{"formula": "hexagonal Ba3Ir2Ga (21-30)", "sg": "P6_3/mmc, #194", "xc": "r²SCAN", "work function Φ [eV]": 2.25}
{"formula": "Ba2As", "sg": "P-3m1", "case": "(01-12) surface", "xc": "GGA-PBE", "work function Φ [eV]": 2.23}
{"formula": "MoPt2-type VPt2 (110)", "sg": "Immm, #71", "xc": "GGA-PBE", "work function Φ [eV]": 5.11}
{"formula": "orthorhombic chromium monoboride (130)", "case": "ISPIN = 1", "xc": "GGA-PBE", "work function Φ [eV]": 4.88, "experimental value": "CrB (Cmcm): work function = 3.03 eV (298 K)"}
{"formula": "Ta7Mo2In", "sg": "Cmcm", "case": "(010) surface", "xc": "r2SCAN+rVV10", "work function Φ [eV]": 3.71}
{"formula": "hexagonal PrPd2H2 (11-20)", "sg": "P6/mmm, #191", "xc": "r²SCAN", "work function Φ [eV]": 3.67}
{"formula": "tetragonal WSi (101)", "sg": "P4/nmm, #129", "xc": "GGA-PBE", "work function Φ [eV]": 4.75}
{"formula": "hcp elemental lead (10-11)", "xc": "GGA-PBE", "work function Φ [eV]": 3.84, "experimental value": "Pb (A1 (fcc), Fm-3m): work function = 4.02 eV (thermionic emission)"}
{"formula": "tetragonal Zr2Ir (211)", "sg": "I4/mcm, #140", "xc": "GGA-PBE", "work function Φ [eV]": 3.96}
{"formula": "tetragonal Cs4LiSiO4 (100)", "sg": "I-4, #82", "xc": "GGA-PBE", "work function Φ [eV]": 1.43}
{"formula": "orthorhombic Ba3Ca2LaSi3 (001)", "sg": "Pmmn, #59", "xc": "GGA-PBE", "work function Φ [eV]": 1.87}
{"formula": "hexagonal RbPd5 (11-20)", "sg": "P6/mmm, #191", "xc": "GGA-PBE", "work function Φ [eV]": 3.81}